Calculated properties

PET-OMAD-S (machine-learned potential) predicts that ZrHfN2 (C2/m) has a bulk modulus B of 256 GPa. PET-OMat-S (machine-learned potential) gives Heusler SnCuRh2 a bulk modulus B of 173 GPa. PET-MAD-S 1.6 (machine-learned potential) predicts that SiSn (F-43m) has a bulk modulus B of 58 GPa. DFT-PBEsol predicts that GaBP2 (R3m) has a bulk modulus B of 111 GPa. DFT (LDA) gives ZnCdS2 (P3m1) a bulk modulus B of 72 GPa. Stillinger-Weber (force field) gives Zn5HgTe6 (P3m1) a bulk modulus B of 50 GPa. Experimentally, PbS (Fm-3m) has a bulk modulus of 52.88 GPa (galena, 298 K). DFT-PBE predicts that galena (lead sulphide) (Fm-3m) has a bulk modulus B of 53 GPa. In the lab, Fe (Im-3m) shows a bulk modulus of 160 GPa (approximate value). DFT (LDA) gives bcc elemental iron a bulk modulus B of 241 GPa. DFT-PBE predicts that Sn7Ge (P-43m) has a bulk modulus B of 39 GPa. PBE+D3(BJ) gives ZrHfS3Se (P3m1) a bulk modulus B of 39 GPa. PET-MAD-S 1.6 (machine-learned potential) gives Sn3S2Se (P-3m1) (on the lattice of Pb3S2Se) a bulk modulus B of 39 GPa. PET-MAD-S 1.6+D3(BJ) (machine-learned potential) gives Ga3As2P (P3m1) (on the lattice of In3As2P) a bulk modulus B of 25 GPa.